Simulation summary

With r2SCAN+rVV10, we obtain for initially clean AlN(10-10) after adsorption of 13.0 Cl atoms per nm² (lateral cell area of 0.93 nm²) (remark: a rebuilt layer, which a real surface needn't reach) a mean net atomic charge (Bader) before modification, surface Al that gains 1 added Cl neighbors of 2.46 e, an average initial length of the Al–N back bonds left unbroken by the modification, for surface Al atoms that bond to 1 added Cl of 1.843 Å and a mean Al–N back-bond length after modification, intact back bonds of surface Al bonded to 1 added Cl of 1.877 Å.
With rev-vdW-DF2, we obtain for an ordered monolayer of the thiol C4H10S (R-SH → RS* + ½ H2, R = butyl) on bare NiAl(110) (3.46 molecules per nm², 2 per cell) (remark: not checked against measurements) an average reaction energy per adsorbate (uncoated surface and gas as reference, negative = favourable) of -1.39 eV, a grafting energy per unit area from the vapour onto the ungrafted surface (negative = favourable) of -4.8 eV/nm² and a surface work function prior to functionalisation of 4.89 eV.
Calculations on a boron dopant on an aluminum site in GaAl7N8 (space group Cm) (ordered-alloy cell, site 4b, N coordination number 4, mean interatomic distance to these N atoms 1.89 Å) with r2SCAN with HSE06 band edges + a polaron self-interaction correction (remark: the host's gap may be too narrow) yield a (+/0) level relative to the valence band maximum of 0.83 eV and a (+/0) level's depth below the conduction band minimum of 4.40 eV.
With rev-vdW-DF2, we obtain for a 4-atom Cu cluster on Si(110), with one H on each top Si atom (lowest form found, unreacted with the surface) (remark: the same calculation in r2SCAN+rVV10 missed its lab check; includes a change of depth between the clusters; rests on an intact structure that is metastable against reacting with the surface) a detachment energy of one atom to an isolated adatom of 1.37 eV and a fragmentation energy into adsorbed clusters of 2 and 2 atoms of 1.32 eV.